Calculated properties

Crystal, Space group, Case, Functional, Remark, Result
platinum silicide Pt2Si3, P63/mmc, -, rev-vdW-DF2, -, D(E) averaged from about 0.4 eV below to about 0.4 eV above E_F 0.270 states/eV per atom
Ga5SbAs2Se3, Pmm2, -, HSE, -, Debye temperature from elastic constants 259.2 K
Ca2Cu2Sn intermetallic, C2/c, "(010) surface, 11.2 Å film", r²SCAN, -, specific surface energy 0.86 J/m^2
hafnium telluride Hf5Te4, I4/m, "point defect Ca(Hf) (13-fold site), 1 in 15", optB88-vdW, doubtful: it includes the strain energy of another functional's geometry, substitution energy -0.47 eV
TaNbC2, P-6m2, "B substituting for C (next to 3 Nb and 2 Ta), 1 in 16", GGA-PBEsol, doubtful, substitution energy 0.55 eV
yttrium nickel antimonide YNi4Sb2, P42/mnm, "point defect v(Y)^{0}, 28-atom cell", r2SCAN+SOC, -, D(E) averaged from about 0.4 eV below to about 0.4 eV above E_F 0.831 states/eV per atom
In2Al3Sb5, I-4m2, "(100) surface, 6.7 Å film", AM05, -, electron affinity (EA) 4.54 eV
zirconium copper germanide ZrCuGe, P4/nmm, "(001) surface, 6.7 Å film", BEEF-vdW, -, D(E) averaged from about 0.2 eV below to about 0.2 eV above E_F 0.939 states/eV per atom
Ga2STe2, Imm2, "(100) surface, 12.3 Å film", HSE, -, specific surface energy 0.30 J/m^2
CuGePSe, R3m, "point defect P(Se)^{0}, 28-atom cell", optB88-vdW, -, D(E) averaged from about 0.4 eV below to about 0.4 eV above E_F 0.228 states/eV per atom
uranium copper antimonide UCuSb2, P4/nmm, "(100) surface, 6.4 Å film", optB86b-vdW+SOC, -, D(E) averaged from about 0.2 eV below to about 0.2 eV above E_F 1.665 states/eV per atom; largest on-site spin moment 1.892 Bohr magnetons; magnitude of the largest atomic orbital magnetic moment 2.804 Bohr magnetons
Ti8Al5Ga, Immm, -, SevenNet-0 (machine-learned potential), -, heat of formation -0.36 eV atom⁻¹
SnSi13, I-4m2, "neutral H interstitial, 28-atom cell, Sn-rich", SCAN, doubtful: it includes the strain energy of another functional's geometry, formation enthalpy 1.49 eV
Fe2Co4SiGe3, Pmm2, -, GGA-PBEsol, -, D(E) averaged from about 0.4 eV below to about 0.4 eV above E_F 0.834 states/eV per atom; spin polarization near E_F -29.36 %; largest on-site spin moment 2.202 Bohr magnetons; formation energy referenced to the Pmma phases of FeCo2Ge2 and FeCo2Si2 3.457 meV atom⁻¹
palladium nickel selenide Pd3NiSe4, P42/m, -, sX-LDA, "doubtful: the average over energy may be far from the value at the Fermi level itself, and can even change the other way", D(E) averaged from about 0.4 eV below to about 0.4 eV above E_F 0.105 states/eV per atom
TaMo2 intermetallic, P-3m1, "point defect v(Ta)^{0}, 36-atom cell", r²SCAN, -, D(E) averaged from about 0.4 eV below to about 0.4 eV above E_F 0.605 states/eV per atom